Simulation summary

Within r²SCAN, a neutral B interstitial in Be17Ta2 [R-3m] (38-atom cell, Be-rich) is found to have a ΔEf of 1.84 eV.

Within WC, a neutral Se vacancy (site 4 of 4) in MgPbSn4Se6 [P2/m] (24-atom cell, from the pure elements) (remark: doubtful: it includes the strain energy of another functional's geometry) is found to have a ΔEf of 2.31 eV.

Neutral K on the Pb site (K_Pb) in KPbP [P6₃mc] (24-atom cell, from the pure elements) was studied in r²SCAN, where its ΔEf equals 1.43 eV.

Within SevenNet-l3i5 (machine-learned potential), a neutral Ni vacancy defect (Vac_Ni) (site 3 of 3) in CoPt₆Ni₅ [P4/mmm] (48-atom cell, from the pure elements) is found to have a ΔEf of 1.15 eV.